formula & symmetry & case & method & formation enthalpy [eV] \\
\hline
IrSnO4 & #109 & neutral O self-interstitial (O_{i}), 24-atom cell, chemical potentials of the pure elements & MACE-MPA-0 (machine-learned potential) & 1.99 \\